Simulation summary

At the harmonic transition-state theory on RPBE//rev-vdW-DF2 level, the reaction IrCl(CO)3* → IrCl(CO)2* + CO* on Ir(111) (remark: it probably has a faster way to split) shows a log10(k<sub>f</sub>/s⁻¹) at 200 °C of 12.4, a log10(k<sub>f</sub>/s⁻¹) at 300 °C of 12.5, a log10(k<sub>f</sub>/s⁻¹) at 400 °C of 12.5, a 300 °C reverse rate constant per site at unit coverages, log10(k/s⁻¹) of 5.5 and a common logarithm of the reaction probability per molecule striking the surface from the gas at 300 °C of 0.0.

At the LC-ωPBE-D3(BJ)/SMD//B3LYP-D4 with no outer waters level, the aqueous equilibrium [TiO(H2O)5]²⁺ + C2H2O4 ⇌ [TiO(C2H2O4)(H2O)4]²⁺ + H2O (ligand, in any protonation state: oxalate) (remark: not checked against measurements, and ωB97M-V/SMD's mean absolute error on binding constants is 8.1 log units) shows a base-10 logarithm of the equilibrium constant at 25 °C of -4.1.

At the r2SCAN+rVV10 level, the reaction O-H* + MoOF4 → O-MoF4(OH)* on amorphous HfO2 with 6.7 OH per nm² (1.19 nm² cell) (remark: one patch of a glass that a learned potential made; other bonds change too; the saddle may be that of another motion) shows an atoms-in-molecules (AIM) charge of the reacting Mo atom at the transition state of 3.09 e.

At the rev-vdW-DF2//r2SCAN+rVV10 level, the reaction Si-H* + AsH3 → Si-AsH2* + H2 on Si(100)-(2×1), with one H on each dimer atom (1.18 nm² cell) (remark: not checked against measurements) shows a reaction energy to the adsorbed products, relative to the separated reactants of -0.47 eV, a reaction energy from the separated reactants to the separated products of -0.44 eV and an energy required to desorb the gaseous product of 0.03 eV.